hexagonal La₂O₃ [#164], N_O–N_O center, charge -1, spin 1/2, on the O site with 6 La at a mean 2.73 Å and the O site with 4 La at a mean 2.39 Å, about Cs symmetry, nucleus: N with 6 La at 2.73 to 2.79 Å, 1 O at 3.07 Å and 1 N at 3.12 Å, part of the defect and with the most spin by r2SCAN on HSE06 geometries (remark: this charge is never the stable one; in a test radical the isotropic part was over 25% off the all-electron value) -> ¹⁴N isotropic hyperfine coupling constant 36.7 MHz, axial part b of the ¹⁴N hyperfine interaction (A∥ = a_iso + 2b) 34.7 MHz
BN [F-43m], C on N's site next to Mg on B's site, charge +1, spin 1/2, about C1 symmetry, nucleus: N with 4 B at 1.55 to 1.58 Å, 2.39 Å from the atom with the most spin by r2SCAN on HSE06 geometries (remark: probably depends on the cell's size; in a test radical the isotropic part was over 25% off the all-electron value) -> ¹⁴N isotropic hyperfine coupling constant 4.71 MHz, axial part b of the ¹⁴N hyperfine interaction (A∥ = a_iso + 2b) 3.11 MHz
w-AlN, B_Al–C_N center, charge 0, spin 1/2, about C1 symmetry, nucleus: N with 4 Al at 1.87 to 1.90 Å, 3.04 Å from the atom with the most spin by PBEsol on HSE06 geometries -> ¹⁴N isotropic hyperfine coupling constant 5.09 MHz, axial part b of the ¹⁴N hyperfine interaction (A∥ = a_iso + 2b) 3.05 MHz, CQ(¹⁴N) 0.40 MHz, Voronoi spin population of the atom 0.058 electrons
zircon-type ZrSiO₄, La_Zr–N_O center, charge +1, spin 1/2, about C1 symmetry, nucleus: N with 1 O at 1.37 Å, 1 Si at 1.81 Å, 1 Zr at 2.26 Å and 1 La at 2.64 Å, part of the defect and with the most spin by HSE06 (remark: a lower, rearranged state exists) -> ¹⁴N isotropic hyperfine coupling constant 38.5 MHz, axial part b of the ¹⁴N hyperfine interaction (A∥ = a_iso + 2b) 36.8 MHz, CQ(¹⁴N) -6.68 MHz, asymmetry parameter of the electric-field-gradient (EFG) tensor 0.66, Voronoi spin population of the atom 0.671 electrons, s-orbital spin population in the atom's PAW sphere 0.022 electrons